First-principles data

crystal & space group & case & method & remark & substitution energy [eV] \\
\hline
Ag$_{3}$AsO$_{4}$ (silver(I) arsenate) & P-43n, #218 & Pt substituting for Ag (Pt$_\text{Ag}$), on 1 of 12 sublattice sites & r²SCAN & - & 1.45 \\
Ti$_{2}$Sn & P6$_{3}$/mmc, #194 & Ca substituting for Sn (Ca$_\text{Sn}$), on 1 of 12 sublattice sites & HSE & - & 3.97 \\
RhSbS3 & - & Ir substituting for Rh in a sheet, 1 in 8 & r²SCAN & - & 0.38 \\
Mg$_{4}$Ta$_{3}$MnN$_{8}$ & R-3m, #166 & C substituting for N (C$_\text{N}$) (next to 3 Mg and 3 Ta), on 1 of 16 sublattice sites & GGA-PBEsol & - & 2.26 \\
ScBi2SbTe6 & Pm & Se substituting for Te (site 1 of 6), 1 in 24 & DFT-LDA & doubtful: it includes the strain energy of another functional's geometry & -0.36 \\
YRuIn$_{3}$ & Pm-3m, #221 & Co substituting for Ru (Co$_\text{Ru}$), on 1 of 6 sublattice sites & HSE & doubtful & 1.49 \\
YAG (YAG) & Ia-3d, #230 & Zr substituting for Y (Zr$_\text{Y}$), on 1 of 12 sublattice sites & SevenNet-0 (machine-learned potential) & - & 1.14 \\
Mg$_{2}$IrInO$_{6}$ & R3, #146 & Fe substituting for Ir (Fe$_\text{Ir}$), on 1 of 4 sublattice sites & GGA-PBEsol & not the ground state; doubtful: the cell isn't fully relaxed & -1.33 \\